Simulation summary

## AlCuSSe (space group #9), (010) slab, 15.3 Å thick film
MS2 results
electron affinity: 3.5 eV

## BrCl₂RbSr (space group #127), (101) slab, 9.4 Å thick film
LAK results
electron affinity: 2.3 eV

## ordered CaAuP₀.₅Sb₀.₅ (space group #156), (11-20) slab, 4.4 Å thick film
rev-vdW-DF2 results
electron affinity: 3.1 eV

## Cd₂K₂O₄Sr (space group #12), (010) slab, 3.7 Å thick film
r2SCAN+D3(BJ)-ATM results
electron affinity: 1.4 eV